Simulation summary

Ga2ScN3 (space group P6_3mc)
functional: PET-OMat-S (machine-learned potential)
shear modulus (Hill average): 70.01 GPa
Young's modulus (Hill average): 181.6 GPa
elastic constant C11: 263.7 GPa
elastic constant C12: 99.71 GPa
elastic constant C13: 85.11 GPa
elastic constant C33: 273.4 GPa

zinc blende SiGe (space group F-43m)
functional: r²SCAN
shear modulus (Hill average): 63.48 GPa
Young's modulus (Hill average): 148.2 GPa
elastic constant C44: 76.38 GPa

Fe6SnPb2Si3 (space group P3m1)
functional: PET-OMat-S (machine-learned potential)
shear modulus (Hill average): 53.76 GPa
Young's modulus (Hill average): 138.5 GPa
elastic constant C11: 187.1 GPa
elastic constant C12: 93.53 GPa
elastic constant C13: 51.99 GPa
elastic constant C33: 210.9 GPa

Hf3WGe3Si5 (space group P2)
functional: PET-OMAD-S (machine-learned potential)
shear modulus (Hill average): 98.33 GPa
Young's modulus (Hill average): 240.5 GPa
Poisson's ratio (Hill average): 0.223
longitudinal speed of sound in a polycrystal: 5.381 km/s
transverse speed of sound in a polycrystal: 3.213 km/s
elastic Debye temperature: 423.2 K

3R-tungsten disulphide (space group R3m)
functional: GFN1-xTB (tight binding)
shear modulus (Hill average): 38.60 GPa
Young's modulus (Hill average): 95.93 GPa
elastic constant C11: 207.2 GPa
elastic constant C12: 39.98 GPa
elastic constant C13: 15.34 GPa
experiment: WS2 (P63/mmc): Young's modulus 302.4 GPa (monolayer)

Li2AgPb (space group F-43m)
functional: PET-OMAD-S (machine-learned potential)
shear modulus (Hill average): 15.52 GPa
Young's modulus (Hill average): 41.66 GPa
elastic constant C11: 49.04 GPa
elastic constant C12: 41.53 GPa
elastic constant C44: 35.70 GPa
Poisson's ratio (Hill average): 0.342

GaB3P4 (space group Cm)
functional: GFN1-xTB (tight binding)
shear modulus (Hill average): 80.94 GPa
Young's modulus (Hill average): 199.1 GPa
Poisson's ratio (Hill average): 0.230
Vickers hardness (empirical estimate): 12.22 GPa
longitudinal speed of sound in a polycrystal: 8.447 km/s
transverse speed of sound in a polycrystal: 5.003 km/s

ScCuOTe (space group Pmm2)
functional: PBE
shear modulus (Hill average): 35.43 GPa
Young's modulus (Hill average): 91.45 GPa
Poisson's ratio (Hill average): 0.291
longitudinal speed of sound in a polycrystal: 4.624 km/s
transverse speed of sound in a polycrystal: 2.512 km/s
elastic Debye temperature: 314.7 K

V2C (divanadium carbide) (space group Fd-3m)
functional: GFN1-xTB (tight binding)
remark: doubtful: the cell is unstable against strain in DFT
shear modulus (Hill average): 42.77 GPa
Young's modulus (Hill average): 115.3 GPa
elastic constant C11: 175.9 GPa
elastic constant C12: 101.4 GPa
elastic constant C44: 46.89 GPa

SnBrI (space group P3m1), on the lattice of PbBrI
functional: rev-vdW-DF2
shear modulus (Hill average): 6.61 GPa
Young's modulus (Hill average): 16.68 GPa
elastic constant C11: 27.40 GPa
elastic constant C12: 7.69 GPa
elastic constant C13: 6.97 GPa

TiSiO4 (space group Cmmm)
functional: MACE-MPA-0+D3(BJ) (machine-learned potential)
shear modulus (Hill average): 158.1 GPa
Young's modulus (Hill average): 395.0 GPa

rock salt indium(III) antimonide
functional: PET-MAD-S 1.6 (machine-learned potential)
shear modulus (Hill average): 26.30 GPa
Young's modulus (Hill average): 67.34 GPa
elastic constant C11: 118.6 GPa
elastic constant C12: 17.31 GPa
elastic constant C44: 16.41 GPa
experiment: InSb (F-43m): shear modulus 23 GPa (isotropic average); InSb (zincblende, F-43m): Young's modulus 61.9 GPa (isotropic polycrystal average)

GaB4N5 (space group R3m)
functional: PET-MAD-S 1.6 (machine-learned potential)
shear modulus (Hill average): 241.1 GPa
Young's modulus (Hill average): 573.0 GPa
elastic constant C11: 635.1 GPa
elastic constant C12: 129.9 GPa
elastic constant C13: 94.54 GPa
elastic constant C33: 868.4 GPa

ZrV5CN5 (space group P3m1)
functional: PET-MAD-S 1.6 (machine-learned potential)
shear modulus (Hill average): 179.3 GPa
Young's modulus (Hill average): 441.5 GPa
elastic constant C11: 534.9 GPa
elastic constant C12: 178.8 GPa
elastic constant C13: 101.0 GPa
elastic constant C33: 631.9 GPa

Mn (manganese metal) (space group Im-3m)
functional: MEAM (force field)
shear modulus (Hill average): 39.73 GPa
Young's modulus (Hill average): 108.7 GPa
elastic constant C11: 153.6 GPa
elastic constant C12: 128.0 GPa
elastic constant C44: 80.76 GPa
experiment: Mn (α, I-43m): Young's modulus 198 GPa (polycrystal, 298 K, annealed); Mn (α, complex cubic, I-43m): shear modulus 77.6 GPa

Sn3ZrS4Se4 (space group P-3m1)
functional: PET-OMAD-S+D3(BJ) (machine-learned potential)
shear modulus (Hill average): 24.87 GPa
Young's modulus (Hill average): 62.68 GPa
elastic constant C11: 120.3 GPa
elastic constant C12: 35.19 GPa
elastic constant C13: 22.89 GPa
elastic constant C33: 43.02 GPa

orthorhombic sodium hydroxide
functional: SevenNet-0 (machine-learned potential)
shear modulus (Hill average): 12.62 GPa
Young's modulus (Hill average): 31.81 GPa
energy relative to the P21/m structure: 0.00 meV/atom
Poisson's ratio (Hill average): 0.260
longitudinal speed of sound in a polycrystal: 4.450 km/s
transverse speed of sound in a polycrystal: 2.534 km/s

LiI (space group P63mc)
functional: PBE
shear modulus (Hill average): 5.27 GPa
Young's modulus (Hill average): 14.11 GPa
elastic constant C11: 22.03 GPa
elastic constant C12: 11.82 GPa
elastic constant C13: 10.02 GPa
experiment: LiI (NaCl structure, Fm-3m): shear modulus 10.89 GPa (polycrystal, 298 K, Voigt-Reuss-Hill average of single-crystal constants, from single-crystal elastic constants), Young's modulus 27.45 GPa (polycrystal, 298 K, Voigt-Reuss-Hill average of single-crystal constants, from single-crystal elastic constants)

ScHfMo2Ga2 (space group Amm2)
functional: PET-OMAD-S (machine-learned potential)
shear modulus (Hill average): 60.47 GPa
Young's modulus (Hill average): 158.1 GPa

Na2In2O3Se (space group Imm2)
functional: MACE-MPA-0 (machine-learned potential)
shear modulus (Hill average): 19.33 GPa
Young's modulus (Hill average): 51.69 GPa
Poisson's ratio (Hill average): 0.337
longitudinal speed of sound in a polycrystal: 4.023 km/s
transverse speed of sound in a polycrystal: 1.995 km/s
elastic Debye temperature: 258.2 K

TiWAl6 (space group P4/mmm)
functional: EAM (force field)
remark: doubtful: it relaxed to a cell whose proportions differ from the given one's by over 8%
shear modulus (Hill average): 25.19 GPa
Young's modulus (Hill average): 68.61 GPa
elastic constant C11: 107.7 GPa
elastic constant C12: 75.26 GPa
elastic constant C13: 69.79 GPa
elastic constant C33: 100.4 GPa

Y2TaNbO8 (space group P2)
functional: MACE-MPA-0+D3(BJ) (machine-learned potential)
shear modulus (Hill average): 64.99 GPa
Young's modulus (Hill average): 170.3 GPa
Poisson's ratio (Hill average): 0.310
longitudinal speed of sound in a polycrystal: 6.053 km/s
transverse speed of sound in a polycrystal: 3.176 km/s
elastic Debye temperature: 456.3 K

Sr2ZrNbO6 (space group P4/mmm)
functional: SevenNet-l3i5 (machine-learned potential)
shear modulus (Hill average): 66.83 GPa
Young's modulus (Hill average): 175.9 GPa
elastic constant C11: 244.7 GPa
elastic constant C12: 150.4 GPa
elastic constant C13: 83.42 GPa
elastic constant C33: 311.9 GPa

AlInN2 (space group P4/mmm)
functional: PBEsol
shear modulus (Hill average): 135.8 GPa
Young's modulus (Hill average): 334.1 GPa
elastic constant C11: 414.1 GPa
elastic constant C12: 61.90 GPa
elastic constant C13: 141.6 GPa